B1 BaS by GW (G₀W₀@LDA) → calculated smallest direct gap 3.796 eV; vs experiment: smallest direct gap 3.94 eV (NaCl type, single crystal, 2 K, direct gap at X point)